First-principles data

1. Cu2O(100) model of the Cu native oxide, with 5.6 bridging OH sites per nm², reaction O-H* + RuO4 → O* and (RuO4·H)*, 1.43 nm² supercell: rev-vdW-DF2//r2SCAN+rVV10 (remark: r2SCAN+rVV10 missed its lab check on barriers; an electron probably moves on adsorption; its electronic state is in doubt) activation barrier (from the adsorbed state) 0.62 eV
2. hydroxylated monoclinic HfO2 (-111) facet with 2.3 terminal OH and 2.3 μ-OH groups per nm², S atom (in CH3O3S; bonded to 3 O and C) of the adsorbed product of the step OH* + MeSO3H → O3SMe* + H2O, areal coverage of 0.76 per square nanometer: HSE06 ΔSCF on r2SCAN+rVV10 geometries (remark: its lab check passed, but had no case like this; the product may have lower forms) core-level S 2p3/2 binding energy (from the vacuum level of the adsorbate-free surface, calibrated to one measured line) 174.07 eV
3. ZnTe (F-43m), S on Te's site: HSE06 only stable charge 0.00 e
4. amorphous indium gallium zinc oxide with an atomic ratio of In:Ga:Zn = 1:2:1, O atom (bonded to 2 Ga and 1 Zn; 3.51 Å from the defect) at interstitial H (charge -1; as H on metal; nearest metals Ga at 1.6 Å, Zn at 2.1 Å, Ga at 2.7 Å, Ga at 3.1 Å and Ga at 3.2 Å): LAK on r2SCAN geometries (remark: such values missed their lab check; a learned potential made the glass; usually not the lowest form at this charge; includes a lasting rearrangement of the glass) quadrupole coupling C_Q of ¹⁷O 5.43 MHz
5. bare (110) face of RuAl, surface Ru atom (bonded to H, 6 Al and 4 Ru, and to C and Pt of the adsorbate; 0.2 Å above the adsorbate-free surface's top heavy atom) beside reacted Pt(MeCp)Me3 (split into C8H12Pt (on Al and Ru), CH3 (on Al and Ru) and H (on Ru)), areal coverage of 1.00 per square nanometer: RPBE ΔSCF on r2SCAN+rVV10 geometries (remark: its lab check passed, but had no case like this; other products may be lower) core-level Ru 3d5/2 binding-energy shift (relative to the substrate's own line) 0.57 eV
6. a-SiO2 with a surface OH coverage of 4.1 per nm², reaction O-H* + Hf(OtBu)4 → O-Hf(OtBu)3* + tBuOH (Hf(OtBu)4 = tetrakis(tert-butoxo)hafnium) at a full inhibitor layer of acetic acid (bound by AcOH + OH* → C2H3O2* + H2O; 3.4 per nm²), less one molecule per cell,, surface cell area 1.45 nm², p = 10 Pa: transition-state theory on r2SCAN+rVV10 (remark: not checked against measurements; an unconfirmed saddle; one patch of a glass that a learned potential made; the separated products may be too high; the slab has a lower form; with estimated vibrations) log10 of the net rate per site in s⁻¹, ignoring competing reactions (150 °C) 3.7, log10 of the net rate per site in s⁻¹, ignoring competing reactions (250 °C) 2.0, log10 of the net rate per site in s⁻¹, ignoring competing reactions (350 °C) 0.7
7. the gas-phase dissociation ZrOCl2 → ZrCl2 + O: PBE0-D3(BJ)//ωB97X-D3(BJ) (remark: not checked against measurements) bond dissociation energy at 0 K 7.37 eV
8. amorphous In-Ga-Zn oxide (In:Ga:Zn = 1:1:4), O atom (bonded to 1 In and 3 Zn; 2.76 Å from the defect) at interstitial H (charge -1; as H on metal; nearest metals Zn at 1.7 Å, Zn at 1.7 Å, In at 2.8 Å, Ga at 3.0 Å and Zn at 3.4 Å): r2SCAN (remark: such values missed their lab check; a learned potential made the glass; usually not the lowest form at this charge) quadrupole coupling C_Q of ¹⁷O 1.99 MHz, field-gradient asymmetry η 0.27